Computed values

Crystal & Method & Result \\
\hline
AlP/AlAs on AlP(110) & HSE06 with spin–orbit coupling & band offset CBM(second layer) − CBM(first layer) -0.0380 eV; band offset VBM(first layer) − VBM(second layer) -0.818 eV; theoretical energy gap of the first layer 2.25 eV; theoretical energy gap of the second layer 1.39 eV \\
P4/mmm K2PtCl4(100) on P-3m1 La2O3(0001) & r2SCAN+rVV10 with HSE06 band edges & band offset VBM(film) − VBM(substrate) 0.560 eV; band offset CBM(film) − CBM(substrate) -1.64 eV \\